Compound; Symmetry; Case; Functional; Harmonic mean of the directional hole effective masses [m0]
CaAl2Si2-type BaMg2As2; #164; -; GLLB-SC; 0.331
tetragonal AlB2N2P; #119; -; LDA; 0.375
rhombohedral GaAlN2; #160; -; LDA; 0.502
tetragonal ScAlN2; #123; +2.4% uniaxial strain along [110]; WC; 0.285